Formula, Symmetry, Case, Theory, Remark, Result
TiV2Tc3, #123, -, r²SCAN, -, formation energy -0.49 eV per atom
LuWN3, C2/c, -, r²SCAN, -, formation energy -1.16 eV per atom
HfTi2ZnGa6Al2, P4/mmm, -, r²SCAN, -, formation energy -0.38 eV per atom
Sr2HfTiO6(100), #7, -, r²SCAN, -, surface energy 1.31 J/m²
RbCdCl3(101), #62, -, r2SCAN+rVV10, perhaps lowered by a distortion, surface energy 0.37 J/m²
Li16Ni4CrO4(PO4)7, P1, -, r2SCAN+U, the magnetic order is undecided, largest atomic moment 1.69 μB; magnetisation 0.05 T; lead of parallel spins over the best other order -14 meV per magnetic atom
Sc3Pb2N2(0001), #164, -, r²SCAN, -, surface energy 0.31 J/m²
PbMg2ZrO6, R3, -, r²SCAN, -, net magnetic moment 0.00 μB per atom
SnGe2Si, #63, -, r²SCAN, -, formation energy 0.06 eV per atom
Pt6Al3Ge2Si(100), #4, -, the study of adsorption in BEEF-vdW (on RPBE's structures), -, spread of the adsorption energy of H over BEEF-vdW's ensemble 0.11 eV; spread of the adsorption energy of CO over BEEF-vdW's ensemble 0.20 eV; spread of the adsorption energy of H less that of CO over BEEF-vdW's ensemble 0.13 eV
Y2Mg2NiCuBi4(01-18), #160, -, the study of adsorption in HSE06+D4 (starting from r2SCAN's structures), on one of two sides that nearly tie, adsorption energy of H by HSE06+D4 -0.15 eV
Ba4In2Te2S5, P4/mbm, -, r2SCAN+rVV10, -, volume 29.8 Å³ per atom
Ru2GaGe, #225, -, r²SCAN, -, formation energy -0.30 eV per atom
NaSrBO3, P21/c, -, HSE06, -, computed band gap 5.68 eV
CaAl3BO7, #14, -, HSE06, -, net magnetic moment 0.00 μB per atom
Sc5Hf2Ta3Os10(100), #71, -, r²SCAN, -, work function 4.46 eV
HfZrC, R3m, -, r²SCAN, -, volume 16.8 Å³ per atom
Ga2AlS4, R-3m, -, DD-r2SCANH with spin-orbit coupling, -, computed band gap 2.91 eV
Sc6Ta2C7, Fm-3m, (100) surface, r²SCAN, -, surface energy 1.46 J/m²
palmierite-type Ba3Nb2O8, R-3m, (01-15) surface, the study of adsorption in HSE06 (starting from r2SCAN's structures), -, adsorption energy of F by HSE06 1.02 eV
CdBe2S3, #36, P incorporated on the S sublattice, "r2SCAN+rVV10, against HSE06's band edges", -, "defect's acceptor level, above the valence-band top 1.33 eV; defect's deepest level, from the nearer band edge 1.33 eV; peak energy of the acceptor's emission 2.51 eV; defect's classical barrier to capture 3.81 eV"
MgTaAs2(10-14), #194, -, r²SCAN, -, work function 4.55 eV
Bi2Ti5Sn17O48, #5, -, r2SCANh, -, computed band gap with spin-orbit coupling 1.74 eV; energy above competing phases 48 meV/atom
BaV(PO4)2, #12, -, "r2SCAN+U, with HSE06's ε∞", -, "highest vibration at Γ, with the longitudinal shift 1176 cm⁻¹"
CuAl3O6, #146, -, r²SCAN, -, formation energy -2.60 eV per atom
YCo2Al3Si2O12, #142, -, r2SCAN+U, -, volume 9.9 Å³ per atom
Ir2Sn3Ge, #166, -, r²SCAN, -, density 11.00 g/cm³; energy above competing phases 38 meV/atom; cohesive energy 4.90 eV/atom; states at Fermi level 0.46 per eV per atom
K3Ga3As4O12, #220, -, r²SCAN, -, density 3.24 g/cm³; energy above competing phases -1 meV/atom; cohesive energy 4.36 eV/atom
PdHf2Te2, #139, -, r2SCAN+rVV10, -, volume 23.2 Å³ per atom
Hf3Ir4Si4, #71, -, LDA, -, density 14.17 g/cm³; energy above competing phases 68 meV/atom; states at Fermi level 0.44 per eV per atom
TiCoCu2, #59, -, r²SCAN, -, root-mean-square Fermi velocity 2.95 10⁵ m/s; plasma frequency along a 2.60 eV; plasma frequency along b 2.69 eV; plasma frequency along c 2.63 eV
Ba2IrTaO6(210), #225, -, GGA-PBEsol, -, surface energy 1.41 J/m²